DFT results

Al₈PAs₅Sb₂ (Pm, no. 6), neutral Sb-on-As antisite (site 4 of 5), vs. pure elements, 48 atoms/cell | PET-OMat-S (machine-learned potential) | ΔEf 0.8 eV
potassium gold bromide K₂AuBr₄ (P4/mmm, no. 123) | hybrid DFT (HSE06) | density of electronic states g(E) within roughly 0.4 eV on either side of the Fermi level 0.300 states/eV per atom
cadmium tin sulfide CdSnS₂ (P4/mmm, no. 123), neutral S-on-Sn antisite, 32-atom supercell | BEEF-vdW | density of electronic states g(E) within roughly 0.4 eV on either side of the Fermi level 0.222 states/eV per atom
Ag2ZnSnS4 (I-42m), Cu substituting for Ag, 1 in 8 | PET-OMat-S+D3(BJ) (machine-learned potential) | substitution energy E_sub -0.3 eV
HfAu5 (C2/m), (100) surface, 13.2 Å film | DFT (r2SCAN) | calculated band gap 0.0 eV
CdGa₄Sb₄Se (Cm, no. 8), Se-site I, 1 out of 4 | hybrid DFT (HSE06) | calculated largest Eg near the Fermi energy 0.519 eV | calculated highest occupied to lowest unoccupied eigenvalue gap 0.000 eV
cesium actinium telluride CsAcTe₂ (R3̄m, no. 166), (112̄0) facet, 4.8-Å-thick slab | hybrid DFT (HSE06) | surface energy per unit area 0.3 J m-2
Sr₂MgSn intermetallic (Fm3̄m, no. 225) | r2SCAN+D3(BJ)-ATM | cell volume per atom 33 Å3/atom
MgZr2Ir3 (P4/mmm), (110) surface, 9.3 Å film | DFT (PBEsol) | work function 4.3 eV
calcium gallium iodide CaGaI₃ (C2/m, no. 12) | DFT (PBEsol) | hole effective mass (harmonic mean over directions) 0.927 m_0 | polycrystalline shear modulus in the Voigt-Reuss-Hill approximation 6.21 GPa | Hill-averaged Young's modulus 15.72 GPa | Voigt-Reuss-Hill Poisson ratio ν_VRH 0.266 | longitudinal sound speed in the polycrystalline material 2.160 km/s
LaAuCuGa₂ intermetallic (P4/nmm, no. 129), (110) facet, 6.5-Å-thick slab | DFT (PBEsol) | density of electronic states g(E) within roughly 0.2 eV on either side of the Fermi level 0.844 states/eV per atom
HfRuPdGa intermetallic (I4̄m2, no. 119), (100) facet, 10.5-Å-thick slab | optB88-vdW (remark: doubtful: it includes the strain energy of another functional's geometry) | surface energy per unit area 2.0 J m-2